DFT results

r2SCANh gives Sb4Ta2O11 (P-1) (+1.5% biaxial strain in the (001) plane) a calculated band gap of 3.75 eV.
HSE gives SnCdBeO4 (P-42c) a calculated band gap of 2.68 eV.
r²SCAN predicts that TeS (P1) (at 0.5 GPa) (remark: doubtful: it relaxed to a cell whose proportions differ from the given one's by over 8%) has a calculated band gap of 1.12 eV.
HSE gives MoAg2LiO3F3 (R3) a calculated band gap of 3.68 eV.